Simulation summary

Within PBEsol on HSE06 geometries, substitutional Sr on the Hf site (SrHf) in ordered Hf₀.₅Zr₀.₅O₂ in Pc, No. 7 (polar orthorhombic phase, Hf and Zr in alternate (001) planes, charge -1, spin 1/2, about C1 symmetry, nucleus: Zr with 7 O at 2.01 to 2.35 Å, 2.1 Å from the atom with the most spin) (remark: this charge is never the stable one; the isotropic part is numerically unsure by about 3 MHz; the isotropic part lacks core polarization) is found to have an isotropic ⁹¹Zr hyperfine coupling a of 9.81 MHz.
An Al–Al defect pair (AlZr–AlZr) in monoclinic zirconia in P2₁/c, No. 14 (charge -1, spin 1/2, about C1 symmetry, nucleus: Zr with 7 O at 2.09 to 2.25 Å, 4.0 Å from the atom with the most spin) was studied in PBEsol on HSE06 geometries (remark: this charge is never the stable one; the isotropic part is numerically unsure by about 3 MHz; the isotropic part lacks core polarization), where its isotropic ⁹¹Zr hyperfine coupling a equals 0.76 MHz.
Within PBEsol on HSE06 geometries, a Zr–B defect pair (ZrAl–BAl) in wurtzite aluminum nitride (charge 0, spin 1/2, about C1 symmetry, nucleus: Zr with 5 N at 2.08 to 2.77 Å, part of the defect and with the most spin) (remark: hardly checked against measurements for such a metal; much of the isotropic part may be the PAW potential's error; the isotropic part is numerically unsure by about 3 MHz; the orbital term is left out, and may be large; the isotropic part lacks core polarization) is found to have an isotropic ⁹¹Zr hyperfine coupling a of 34.9 MHz.
A Zr–N defect pair (ZrHf–NO) in hafnium oxide in Pca2₁, No. 29 (charge 0, spin 1/2, on the O site with 3 Hf at a mean 2.10 Å, about C1 symmetry, nucleus: Zr with 6 O at 2.04 to 2.24 Å and 1 N at 2.19 Å, part of the defect, 2.19 Å from the atom with the most spin) was studied in PBEsol on HSE06 geometries (remark: the isotropic part is numerically unsure by about 3 MHz; the electron may be partly the host's own; the isotropic part lacks core polarization), where its isotropic ⁹¹Zr hyperfine coupling a equals 7.04 MHz.